DFT results

Crystal; Space group; Functional; Energy of mixing from AlN and BN in the P63mc structure [meV/atom]
AlBN2; Pmc2_1; PET-OMat-S (machine-learned potential); 247.8